Simulation summary

With DFT (LDA), we obtain for Mg2Zn3O5 in I-4m2 (+1.5% uniaxial strain along [001], other dimensions held) an electron effective mass m* of 0.22 m0.
With PBE+D3(BJ), we obtain for Al2AsN in P4/mmm (uniaxially strained by -3% along [100]) (remark: without LO-TO splitting) an ω_max(Γ) of 477 cm^-1.
With DFT (LDA), we obtain for GaAlN2 (gallium aluminum nitride) in P4/mmm an average volume per atom of 8.6 Å3/atom.
With PET-OMat-S (machine-learned potential), we obtain for VZr2CN2 in Immm a bulk modulus B of 227 GPa.
Calculations on WTeO6 in P4/mmm with MACE-MPA-0 (machine-learned potential) yield an average volume per atom of 14.2 Å3/atom.
Calculations on BaNi9Sb5 in P63/mmc with DFT-PBE yield a formation energy from the elements of -0.32 eV atom⁻¹.
With DFT-PBE, we obtain for Pb2AlTaO6 in Fm-3m a theoretical smallest valence-to-conduction band gap at the same k-point of 2.744 eV.
Calculations on W2MoReS8 (tungsten molybdenum rhenium sulfide) in Pmm2 (uniaxially strained by +1.5% along [100]) with GFN1-xTB (tight binding) (remark: doubtful: it relaxed to a cell whose proportions differ from the given one's by over 8%) yield an average volume per atom of 17.4 Å3/atom.
With MACE-MPA-0 (machine-learned potential), we obtain for intermetallic InPtAgGa in F-43m a formation energy from the elements of -0.05 eV atom⁻¹.
Calculations on CaMgS2 (calcium magnesium sulfide) in Imma with DFT-PBEsol yield a density ρ of 2.678 g cm⁻³, a mean distance to the closest neighbouring atom of 2.673 Å, a cell length a of 7.672 Å, a lattice parameter b of 10.84 Å and a c-axis length of 7.665 Å.
With DFT-PBEsol, we obtain for Hf3C2N in C2/m an average volume per atom of 11.9 Å3/atom.
With DFT-PBEsol, we obtain for HfTa2Nb2C5 (hafnium tantalum niobium carbide) in Cm (+1.6% isotropic strain within the (001) plane) an average volume per atom of 11.5 Å3/atom.
With PET-OMat-S (machine-learned potential), we obtain for strontium hydride fluoride (SrHF) in F-43m (at the lattice parameters of BaHF) (remark: without LO-TO splitting) an ω_max(Γ) of 582 cm^-1.
Calculations on InGa2As2Bi in P3m1 with PET-OMAD-S (machine-learned potential) yield a bulk modulus B of 50 GPa.
Calculations on NaLiY2Se4 (sodium lithium yttrium selenide) in Cm with DFT-PBEsol yield a formation energy from the elements of -1.69 eV atom⁻¹.
With DFT-r2SCAN, we obtain for orthorhombic La2TiO5 (ε_biax = +2% in the (001) plane, all other strains zero) an electron effective mass m* of 2.40 m0.